Computed values

Compound  Symmetry  Theory  Result
ScPdPt6  P4/mmm, #123  r2SCAN meta-GGA  lightness in the CIE L*a*b* color space 84; redness (a*) -1; CIE b* 0.00; C*ab 1
TmNiAl2  Cmcm, #63  r2SCAN meta-GGA  product of resistivity and electron mean free path along the least favourable axis 25.5 ×10⁻¹⁶ Ω m²
Ba3Fe3N5  P-1, #2  r2SCAN meta-GGA  shear modulus 33.9 GPa; E 88.4 GPa; Poisson's coefficient ν 0.31; volumetric mass density 5.80 g cm⁻³; incompressibility K 73.4 GPa; universal anisotropy 0.62
K2MoAs2O9  P21/c, #14  r2SCAN meta-GGA  electron effective mass mn* (density of states) 7.7 m0; 300 K effective density of conduction-band states NC 5.4e+20 cm⁻³; energy of the next conduction band above the lowest one 0.00 eV; mh 11 m0; effective hole mass for density of states calculations 17 m0; effective valence band density of states (300 K) 1.8e+21 cm⁻³
AgZn2WO6  P1  r2SCAN meta-GGA  atomic volume 12 A^3/atom
K2NaAgF4  P2/m, #10  r2SCAN shifted to the HSE06 gap  threshold energy for direct absorption of 1 per micrometer 5.38 eV; calculated onset–gap separation (E_onset − E_gap) 0.85 eV; threshold energy for direct absorption of 10 per micrometer 7.39 eV; α at 589 nm (direct transitions only) 0.00 per μm; ideal solar cell efficiency η (thickness L = 0.5 μm, direct absorption) 0.0 %
Zr2Ir2BiSb  Pm  r2SCAN meta-GGA  mean net atomic charge of Zr from Bader analysis 1.70 e; mean net atomic charge of Ir from Bader analysis -1.68 e; mean net atomic charge of Bi from Bader analysis -0.04 e; mean net atomic charge of Sb from Bader analysis 0.00 e
Na2Cu2CrTe4  C2/m  r2SCAN meta-GGA  mean Na Bader volume 10.4 Å3; mean Cu Bader volume 14.8 Å3; mean Cr Bader volume 12.5 Å3; mean Te Bader volume 39.6 Å3